Calculated properties

- Mg3HgSe2Te2 (space group Amm2): MACE-MPA-0 (machine-learned potential) bulk modulus B0 39 GPa
- In5Sn2Bi5 intermetallic (space group C2/m): GGA-PBEsol lattice parameter a 11.30 Å, length of lattice vector b 5.158 Å, cell parameter along the c axis 12.69 Å
- TaV3Te8 (tantalum vanadium telluride) (space group P-6m2), antimony substituting for tellurium (Sb_{Te}) (site 4 of 4), site fraction 1/24: r2SCAN+rVV10 (remark: doubtful: it includes the strain energy of another functional's geometry) substitution energy E_sub 0.83 eV
- Ga2GeS (space group I-42d), (110) surface plane, 7.9 Å thick film: OFR2 CBM depth below vacuum 3.83 eV
- Na2CoSnO4 (sodium cobalt tin oxide) (space group P2/m): r2SCAN50 theoretical largest energy gap near the Fermi level 6.517 eV, theoretical energy gap between occupied and unoccupied states 6.517 eV, highest spin magnetic moment among all atomic sites 2.783 Bohr magnetons
- Au4Cu intermetallic (space group I4/mmm), neutral gold monovacancy (VAu) (next to 8 Au and 4 Cu), Au-rich case, periodic cell with 25 atoms: vdW-DF3-opt1 (remark: doubtful: it includes the strain energy of another functional's geometry) defect formation enthalpy ΔHf 1.07 eV
- CsLu2Br7 (cesium lutetium bromide) (space group Cmmm): r²SCAN density ρ 4.957 g cm⁻³, average nearest-neighbor distance ⟨dNN⟩ 2.908 Å, lattice parameter a 8.840 Å, length of lattice vector b 14.37 Å, cell parameter along the c axis 5.497 Å, average distance between Lu and its 7 nearest neighbours 2.828 Å
- Cd3HgMg2O6 (space group P1): r²SCAN density ρ 6.343 g cm⁻³, average nearest-neighbor distance ⟨dNN⟩ 2.046 Å, lattice parameter a 5.507 Å, length of lattice vector b 6.116 Å, cell parameter along the c axis 6.119 Å, average distance between Hg and its 4 nearest neighbours 2.286 Å
- ordered Si0.5Ge0.25Sn0.25 (space group R-3m), antimony substituting for silicon (SbSi) (next to 3 Ge and 1 Sn), site fraction 1/16: r²SCAN density of states N(E) averaged over approximately EF ± 0.4 eV 0.162 states/eV per atom
- TaPd intermetallic (space group P4/nmm), (100) surface plane, 6.6 Å thick film: HSE density of states N(E) averaged over approximately EF ± 0.2 eV 0.746 states/eV per atom
- Ac2SiBr2 (space group P-3m1): rVV10 (remark: without LO-TO splitting) maximum zone-center phonon frequency (no LO-TO splitting) 250 cm^-1
- TiPd12Sn3 (space group P4/mmm), Sb substituting for Sn (site 2 of 2), 1 in 6: SOGGA density of states N(E) averaged over approximately EF ± 0.4 eV 0.328 states/eV per atom
- Cr4FeIr4 intermetallic (space group Imm2): r²SCAN (remark: doubtful: two programs disagree under PBEsol) V/N 12.6 Å^3/atom
- YRh2Pt intermetallic (space group C2/m), cobalt substituting for platinum (CoPt) (site 1 of 2), site fraction 1/9: r²SCAN lattice parameter a 9.122 Å, length of lattice vector b 5.258 Å, cell parameter along the c axis 9.200 Å, average of the 6 shortest interatomic distances from the doping site 2.575 Å, per-atom volume change ΔV/V0 -0.615 %
- TaVSi (tantalum vanadium silicide) (space group P-62m): DFT-LDA magnetic moment 0.06 Bohr magnetons per atom
- NbVMo2B4 (space group Amm2), (010) surface, 4.7 Å film: HSE (remark: doubtful: it includes the strain energy of another functional's geometry) surface energy σ 4.24 J/m²